{"compound": "Ba4SbS2", "space_group": "Cmcm", "method": "r²SCAN+rVV10", "EFG Vzz (Sb) [×10²¹ V/m²]": -13.0, "EFG asymmetry parameter η at the Sb site": 0.55, "magnitude of e²qQ/h at the Sb site [MHz]": 170, "highest-frequency Sb NQR line [MHz]": 48.6, "EFG Vzz (S) [×10²¹ V/m²]": 0.83, "EFG asymmetry parameter η at the S site": 0.62}
{"compound": "VPd2", "space_group": "Immm", "method": "r2SCAN meta-GGA", "EFG Vzz (V) [×10²¹ V/m²]": 2.61, "EFG asymmetry parameter η at the V site": 0.68, "magnitude of e²qQ/h at the V site [MHz]": 3.29, "highest-frequency V NQR line [MHz]": 0.670}
{"compound": "CrPd9Ga2", "space_group": "P4/mmm", "method": "r2SCAN meta-GGA", "EFG Vzz (Cr) [×10²¹ V/m²]": 1.43, "EFG asymmetry parameter η at the Cr site": 0.00, "magnitude of e²qQ/h at the Cr site [MHz]": 5.20, "highest-frequency Cr NQR line [MHz]": 2.60, "EFG Vzz (Ga) [×10²¹ V/m²]": -0.04, "EFG asymmetry parameter η at the Ga site": 0.00}
{"compound": "InIrMg3", "space_group": "P2_1/m, monoclinic", "method": "r2SCAN meta-GGA", "EFG Vzz (In) [×10²¹ V/m²]": -8.98, "EFG asymmetry parameter η at the In site": 0.47, "magnitude of e²qQ/h at the In site [MHz]": 168, "highest-frequency In NQR line [MHz]": 27.4}
{"compound": "BaMgO7P2", "space_group": "P2_1/c, monoclinic", "method": "r2SCAN meta-GGA", "EFG Vzz (Ba) [×10²¹ V/m²]": 11.3, "EFG asymmetry parameter η at the Ba site": 0.65, "magnitude of e²qQ/h at the Ba site [MHz]": 64.3, "highest-frequency Ba NQR line [MHz]": 34.3, "EFG Vzz (Mg) [×10²¹ V/m²]": 1.09, "EFG asymmetry parameter η at the Mg site": 0.93}
{"compound": "GeHfTi", "space_group": "P-62m, hexagonal", "method": "r2SCAN meta-GGA", "EFG Vzz (Hf) [×10²¹ V/m²]": -8.13, "EFG asymmetry parameter η at the Hf site": 0.80, "magnitude of e²qQ/h at the Hf site [MHz]": 663, "highest-frequency Hf NQR line [MHz]": 132, "EFG Vzz (Ti) [×10²¹ V/m²]": 1.79, "EFG asymmetry parameter η at the Ti site": 0.70}
{"compound": "Al2Ga3P3S3", "space_group": "Pmm2, orthorhombic", "method": "r2SCAN meta-GGA", "EFG Vzz (Al) [×10²¹ V/m²]": -2.13, "EFG asymmetry parameter η at the Al site": 0.03, "magnitude of e²qQ/h at the Al site [MHz]": 7.54, "highest-frequency Al NQR line [MHz]": 2.26}
{"compound": "Zr2Ta4Sn3C3", "space_group": "C2/c", "method": "r2SCAN meta-GGA", "EFG Vzz (Zr) [×10²¹ V/m²]": 2.25, "EFG asymmetry parameter η at the Zr site": 0.85, "magnitude of e²qQ/h at the Zr site [MHz]": 9.58, "highest-frequency Zr NQR line [MHz]": 2.60}
{"compound": "CrF6NaZn", "space_group": "P-31c, trigonal", "method": "r²SCAN+U", "EFG Vzz (F) [×10²¹ V/m²]": -7.31, "EFG asymmetry parameter η at the F site": 0.81}
{"compound": "Se3Sn", "space_group": "P2_1/m, monoclinic", "method": "r²SCAN+rVV10", "EFG Vzz (Sn) [×10²¹ V/m²]": -2.89, "EFG asymmetry parameter η at the Sn site": 0.89}
{"compound": "As3GeRh4Sr2", "space_group": "P-4m2, tetragonal", "method": "r2SCAN meta-GGA", "EFG Vzz (Sr) [×10²¹ V/m²]": -1.10, "EFG asymmetry parameter η at the Sr site": 0.71, "magnitude of e²qQ/h at the Sr site [MHz]": 8.11, "highest-frequency Sr NQR line [MHz]": 1.29, "EFG Vzz (Ge) [×10²¹ V/m²]": -10.5, "EFG asymmetry parameter η at the Ge site": 0.00}
{"compound": "GeRbSbTe3", "space_group": "P2_1/m, monoclinic", "method": "r²SCAN+rVV10", "EFG Vzz (Rb) [×10²¹ V/m²]": -2.33, "EFG asymmetry parameter η at the Rb site": 0.70, "magnitude of e²qQ/h at the Rb site [MHz]": 7.54, "highest-frequency Rb NQR line [MHz]": 4.07, "EFG Vzz (Ge) [×10²¹ V/m²]": -6.84, "EFG asymmetry parameter η at the Ge site": 0.21}